Simulation summary

Compound & Case & Method & ZPE(product) − ZPE(separated reactants) [eV] \\
\hline
otherwise H-covered Si(001)-2×1 & reaction BCl3(g) → BCl2* + Cl* (dissociative adsorption) at neighbouring atoms of two dimers in one row (bare Si and bare Si), 2.36 nm² cell & r2SCAN+rVV10 & 0.03 \\